r²SCAN+rVV10 run on P21/m MoTe2(001) on P21/c HfO2(11-1) finished: shortest distance across = 3.02 Å, interface dipole = -0.515 eV
r²SCAN+rVV10 run on R-3 ZnPdF6(0001) on R-3c InF3(0001) finished: work of separation = 1.20 J/m², shortest distance across = 1.94 Å, interface dipole = 0.849 eV
r²SCAN+rVV10 run on film of HfB₁₂(100) [Fm-3m] on 4H SiC(11-20) (remark: this method failed a lab check: work of separation) finished: work of separation = 3.69 J/m²
r²SCAN+rVV10 run on film of ZnS(110) [F-43m] on Mg₂Ge(111) [Fm-3m], lattice match 3 finished: work of separation = 0.747 J/m², shortest distance across = 2.40 Å, interface dipole = 1.57 eV